Computed values

Q: What does rMS-RPBEl give for TaWMo₂N₄ (P3̄m1, no. 164)?
A: The electronic density of states near the Fermi level (within about 0.4 eV) is 0.359 states/eV per atom.